First-principles data

compound	space group	theory	remark	result
Ba2PtAg3Sn4	P-4m2, no. 115	r²SCAN	-	volume 26.2 Å³ per atom
GaRuO4	P21/c	r²SCAN	-	elastic constant (C11) 337 GPa; elastic constant (C12) 183 GPa; elastic constant (C13) 154 GPa; elastic constant (C22) 259 GPa; elastic constant (C23) 186 GPa; elastic constant (C33) 415 GPa
C-type InP3O9	-	r²SCAN	-	electrons per atom (filled shells, O 2p) 5.0; band centre from the valence band top (filled shells, O 2p) -2.72 eV
Ti3Te2Se2	C2/m, no. 12	r²SCAN	-	states at the Fermi level per eV per atom of its element (Ti 3d) 0.90; states at the Fermi level per eV per atom of its element (Te 5s) 0.004; states at the Fermi level per eV per atom of its element (Te 5p) 0.099; states at the Fermi level per eV per atom of its element (Se 4p) 0.051
CaLaPdAu	Amm2, no. 38	r²SCAN	-	unscreened plasma energy of free electrons 3.98 eV; least unscreened plasma energy over polarisations 3.03 eV; lowest plasmon 11.08 eV; plasmonic quality −ε1/ε2 at 633 nm 0.03; sunlight absorbed by an opaque piece 43 %; daylight through a 10 nm film 35 %
C18H16FNO2	P21, no. 4	HSE06	-	calculated band gap 3.85 eV
Ba2PdAg2	C2/m, no. 12	r²SCAN	metallic, and in good metals electrons carry most of the heat	bulk over shear modulus 2.43; longitudinal sound speed 2.84 km/s; transverse sound speed 1.46 km/s; mean sound speed 1.64 km/s; Debye temperature 155 K; minimum lattice thermal conductivity 0.32 W/(m K)
Ca4Au5In	P4/mmm, no. 123	r²SCAN	-	field gradient Vzz (In) -3.34 ×10²¹ V/m²; field gradient's asymmetry (In) 0.00; quadrupole coupling size (In) 62.3 MHz; highest NQR line (In) 10.4 MHz